Computed values

Formula & Symmetry & Case & Theory & Result \\
\hline
NbRuCo2 & P4/mmm & +1.5% shear strain between [001] and [110] & r²SCAN+rVV10 & density of states N(E) averaged over approximately E_F ± 0.2 eV 0.930 states/eV per atom; mean Fermi velocity ⟨v_F⟩ 3.480 10⁵ m/s; E_strained − E_unstrained 1.556 meV per atom; stress in shear 2.635 GPa \\
HfRu2Si2 & I4/mmm & on the lattice of HfNi2Si2 & revTPSS & density of states N(E) averaged over approximately E_F ± 0.2 eV 0.619 states/eV per atom \\
Ta4SiC2As & P-6m2 & - & r2SCAN & density of states N(E) averaged over approximately E_F ± 0.2 eV 0.234 states/eV per atom \\
anti-NiAs-type niobium nitride & - & -1.6% uniaxial strain along [0001] & LDA & density of states N(E) averaged over approximately E_F ± 0.2 eV 0.210 states/eV per atom; mean Fermi velocity ⟨v_F⟩ 5.135 10⁵ m/s; E_strained − E_unstrained 5.191 meV per atom; uniaxial stress σ (positive in tension) -9.757 GPa \\
AlB2-type hafnium diboride & P6/mmm & -1% uniaxial strain along [1-100] & HSE06 & density of states N(E) averaged over approximately E_F ± 0.2 eV 0.086 states/eV per atom; E_strained − E_unstrained 1.925 meV per atom; uniaxial stress σ (positive in tension) -6.251 GPa \\
TaRh2Zn & Pmmm & - & HSE06 & density of states N(E) averaged over approximately E_F ± 0.2 eV 0.357 states/eV per atom; mean Fermi velocity ⟨v_F⟩ 5.347 10⁵ m/s; polycrystalline shear modulus in the Voigt-Reuss-Hill approximation 71.82 GPa; E_Hill 193.2 GPa; Poisson's ratio (Hill) 0.345; polycrystalline longitudinal sound velocity 4.880 km s⁻¹ \\
Ti4CoP & I422 & - & r²SCAN+SOC & density of states N(E) averaged over approximately E_F ± 0.2 eV 1.221 states/eV per atom \\
CaMgIn & P4/nmm & at 3 GPa & r2SCAN & density of states N(E) averaged over approximately E_F ± 0.2 eV 0.378 states/eV per atom \\
Ba2RhPd & R3m & +2.25% uniaxial strain along [1-100] & HISS+SOC & density of states N(E) averaged over approximately E_F ± 0.2 eV 0.541 states/eV per atom; mean Fermi velocity ⟨v_F⟩ 3.397 10⁵ m/s; E_strained − E_unstrained 2.153 meV per atom; uniaxial stress σ (positive in tension) 0.772 GPa \\
Ca2Ge4AsP3 & Pm & +2.25% shear strain between [010] and [001] & rev-vdW-DF2 & density of states N(E) averaged over approximately E_F ± 0.2 eV 0.060 states/eV per atom; E_strained − E_unstrained 1.976 meV per atom; stress in shear 1.279 GPa \\
Nb2MoRu4Ag & P4/mmm & - & PBEsol & density of states N(E) averaged over approximately E_F ± 0.2 eV 0.803 states/eV per atom; polycrystalline shear modulus in the Voigt-Reuss-Hill approximation 66.06 GPa; E_Hill 182.1 GPa; elastic constant C11 350.8 GPa; elastic constant C12 156.2 GPa; elastic constant C13 237.2 GPa \\
ZnPSe & Pmn2_1 & on the lattice of CoPSe & revTPSS & density of states N(E) averaged over approximately E_F ± 0.2 eV 0.318 states/eV per atom \\
Sn2PbSi & P3m1 & at 1.5 GPa & r²SCAN+SOC & density of states N(E) averaged over approximately E_F ± 0.2 eV 0.165 states/eV per atom \\
Heusler YPd2Sn & - & at 7.5 GPa & r2SCAN & density of states N(E) averaged over approximately E_F ± 0.2 eV 0.465 states/eV per atom; mean Fermi velocity ⟨v_F⟩ 5.355 10⁵ m/s; Drude ħω_p (rms average over x, y and z) 4.519 eV; ρ × λ (directional average) 14.29 10⁻¹⁶ Ω m² \\
BaSr3Zn2 & P4mm & - & HSE06 & density of states N(E) averaged over approximately E_F ± 0.2 eV 0.817 states/eV per atom \\
NbWSbP & Imm2 & on the lattice of NbWAsP & LDA & density of states N(E) averaged over approximately E_F ± 0.2 eV 0.367 states/eV per atom; mean Fermi velocity ⟨v_F⟩ 5.179 10⁵ m/s \\
SrAgLiSi2 & I-4m2 & on the lattice of SrAgCuSi2 & PBEsol & density of states N(E) averaged over approximately E_F ± 0.2 eV 0.345 states/eV per atom; Drude ħω_p (rms average over x, y and z) 5.008 eV; bare in-plane plasma frequency ω_p,ab 4.599 eV; unscreened plasma frequency along c 5.739 eV; ρ × λ (directional average) 13.99 10⁻¹⁶ Ω m²; (ρλ)_ab 16.30 10⁻¹⁶ Ω m² \\
Ti2NbGe6 & C222 & - & LDA (VWN) & density of states N(E) averaged over approximately E_F ± 0.2 eV 0.362 states/eV per atom \\
AuSn2 & C2/m & - & PBEsol & density of states N(E) averaged over approximately E_F ± 0.2 eV 0.416 states/eV per atom; Drude ħω_p (rms average over x, y and z) 7.250 eV; ρ × λ (directional average) 10.13 10⁻¹⁶ Ω m² \\
TiAuAl & Immm & - & vdW-DF3-opt2 & density of states N(E) averaged over approximately E_F ± 0.2 eV 0.879 states/eV per atom \\
Cu2HgPbS4 & I-42m & at 2 GPa & v2-sregTM & density of states N(E) averaged over approximately E_F ± 0.2 eV 0.231 states/eV per atom \\
HfNiCuIn & F-43m & - & HSE06 & density of states N(E) averaged over approximately E_F ± 0.2 eV 0.261 states/eV per atom; mean Fermi velocity ⟨v_F⟩ 6.508 10⁵ m/s \\
Y4LiZn & P4/mmm & - & LDA & density of states N(E) averaged over approximately E_F ± 0.2 eV 1.257 states/eV per atom \\
ZrScInAl & I4/mmm & - & HSE06 & density of states N(E) averaged over approximately E_F ± 0.2 eV 0.540 states/eV per atom \\